| Formula | Symmetry | Case | Method | Remark | Result |
|---|---|---|---|---|---|
| amorphous In-Ga-O with In:Ga = 2:1 | - | O atom (bonded to 2 In and 1 Ga; 2.58 Å from the defect) at interstitial H (charge +1; as a hydroxyl; nearest metals In at 2.5 Å, In at 2.6 Å, In at 2.7 Å, In at 2.7 Å and Ga at 3.2 Å) | r2SCAN | not checked against measurements; a learned potential made the glass; without the cell's charged background, about 0.2 eV higher per unit of positive charge; with the core hole its sign may differ | initial-state O 1s binding energy relative to the average for oxygen in the defect-free film 0.47 eV; initial-state O 1s core-level binding energy shift relative to the same atom in the defect-free structure 0.01 eV |
| hydrogenation of hfac* by H₂O₂* to hfacH* and OOH* on Cu(111) | - | Hhfac: hexafluoroacetylacetone (enol), hfac: hexafluoroacetylacetonate | harmonic transition-state theory on optB88-vdW//rev-vdW-DF2 | the same calculation in rev-vdW-DF2 missed its lab check on barriers | log10 of the backward rate constant in site⁻¹ s⁻¹ at 300 °C and unit coverages 12.9 |
| In-Ga-Zn oxide (amorphous, 1:2:1 metal atomic ratio) | - | O atom (bonded to 2 In and 1 Zn at 1.98 to 2.10 Å), pristine, quenched model 5 | LAK on r²SCAN geometries | such values missed their lab check; a learned potential made the glass | electric quadrupole coupling constant C_Q of the O-17 nucleus 5.18 MHz |
| amorphous In-Zn-O with In:Zn = 1:5 | - | Zn atom (bonded to 4 O; 3.47 Å from the defect) at an O vacancy (charge 0; the missing O was bonded to 1 In and 3 Zn; nearest metals Zn at 1.7 Å, Zn at 1.7 Å, Zn at 1.7 Å, In at 2.5 Å and In at 3.4 Å) | HSE06 on r²SCAN geometries | such values missed their lab check; a learned potential made the glass | nuclear quadrupole coupling constant C_Q of ⁶⁷Zn -20.9 MHz |
| otherwise clean GaN(10-10) | - | reaction In(CH3)2* + H* → InCH3* + CH4(g) (elimination from an adsorbed fragment; the group's CH3 leaves with the other site's H) at two bonded surface atoms (Ga-H and N-In(CH3)2), 1.32 nm² cell | rev-vdW-DF2//r²SCAN+rVV10 | not checked against measurements; the surface rearranged as it relaxed | ΔE‡ 2.15 eV; activation energy of the reverse reaction starting from the adsorbed products 2.04 eV |
| germanium (100) surface in the 2×1 reconstruction with one fluorine atom at each end of every dimer | - | etch step (*Ge)2GeF2 + HCl(g) → (*Ge)GeClF2 + *GeH (HCl breaking the Ge-Ge back bond; once the site has reacted with 1 F2), computational cell spanning 1.28 nm² in the surface plane | rev-vdW-DF2//r²SCAN+rVV10 | not checked against measurements | ΔE_ads prior to reaction (< 0 when bound) -0.27 eV; energy change on forming the product from the separated reactants -0.06 eV |
| gas-phase abstraction Rh(EtCp)(cod) + H → Rh(cyclo[CH2CH2CHCHCH2CHCHCH])(EtCp) + H2 | - | cod: 1,5-cyclooctadiene | ωB97X-D3(BJ) | - | activation entropy ΔS‡ at 298 K and 1 bar for the doublet pathway from isolated reactants -96.0 J/(mol K); ZPE correction to the doublet barrier height measured from the isolated reactants -6.8 kJ/mol |
| polar orthorhombic (Pca21) ZrO2 with Si on 3.12% of the cation sites and Ti on 3.12% of the cation sites | - | stress-free, one quasi-random Zr30SiTiO64 cell | LDA | the polar phase is strongly distorted; linear only in small fields | mean static dielectric constant at fixed strain 42.7; static k value along the long a-axis at fixed strain 20.9; clamped static relative permittivity along b 33.8; clamped static relative permittivity along the polar axis c 73.5 |
| NH₃-assisted hydrolysis of the Si–Ge bond in the SiGe cluster model Si(GeH₃)₂(OH)-GeH₃ in aqueous solution | - | direct reaction in 1 M etchant without forming an adduct, 3 extra explicit solvent waters | ωB97M-V/SMD//B3LYP-D4 | this method missed its lab check; ωB97M-V's barriers for Ge and SiGe are far above those from measured etch rates | Δ‡G at 25 °C (greatest increase from the reactants or any preceding local minimum) 56.4 kJ/mol; log₁₀(k_TST/s⁻¹) per bond (25 °C, [etchant] = 1 M) 2.9; log10 k_Eyring (second order, per bond, k in L mol⁻¹ s⁻¹, dilute limit, 25 °C) 2.9 |
| Ti2AlN | P63/mmc | Cd migration by the vacancy mechanism, on Al's site, paired with a vacancy of Al | r2SCAN | not checked against measurements | impurity–vacancy binding energy (positive if attractive) 0.08 eV |
| cubic ordered Ga₀.₂₅Al₀.₇₅P | P4̄3m | gallium-site nickel, ordered alloy, chemical potentials referenced to the elemental phases | rev-vdW-DF2 with HSE06 band edges | not checked against measurements | midgap formation energy 1.97 eV; most stable charge state with the Fermi level at midgap -1 e |
| rearranged form of bare β-Si3N4(0001) | - | one impact of a neutral 25 eV Br atom, incident along the normal, on a line that passes 1.78 Å from N 0.8 Å below the top and 0.46 Å from Si 1.9 Å below the top, slab at 0 K | r²SCAN+rVV10 on r²SCAN geometries | not checked against measurements; a longer run might end differently; one trajectory, not a mean | post-impact energy change, relaxed slab holding the Br plus departed species at rest, referenced to the pristine slab plus free projectile -1.90 eV |
| pristine NiAl(110) | - | ordered monolayer of the phosphonic acid C10H6F17O3P (R-PO(OH)2 → RPO3* + H2, R = 1H,1H,2H,2H-perfluorodecyl) | rev-vdW-DF2 | not checked against measurements; a small difference, which magnifies errors | energy change per molecule added on taking the packing density from 2.47 to 2.89 per nm² (negative if energy is released) -3.1 eV; energy change per molecule added on taking the packing density from 2.89 to 3.46 per nm² (negative if energy is released) -2.8 eV |
| surface reaction SiCl₄* → SiCl₃* + Cl* on the (111) face of NiSi with mixed Ni–Si termination and 1.9 preadsorbed OCH(CH3)CH2N(CH3)2 per nm² | - | 1.54 nm² cell, dmap: 1-dimethylamino-2-propoxide | RPBE//rev-vdW-DF2 | the layer has a lower arrangement that the search missed; DFT didn't follow the whole path; the reactant is unbound in this method, so this means little | activation energy from the adsorbed reactant 1.40 eV |
| gas-phase proton-transfer reaction IrHF₅ + H₂ → IrH₂F₄ + HF | - | - | CCSD(T)//ωB97X-D3(BJ) | the same calculation in ωB97M-V missed its lab check on transition metals' reaction enthalpies; a species has a lower, rearranged form; strong spin-orbit coupling is left out | ΔHr(T = 298 K) -175.3 kJ/mol |
| amorphous In-Zn-O with In:Zn = 2:1 | - | O atom (bonded to 3 In and 1 Zn at 2.05 to 2.34 Å), pristine, quenched model 8 | LAK on r²SCAN geometries | such values missed their lab check; a learned potential made the glass | electric quadrupole coupling constant C_Q of the O-17 nucleus -3.30 MHz |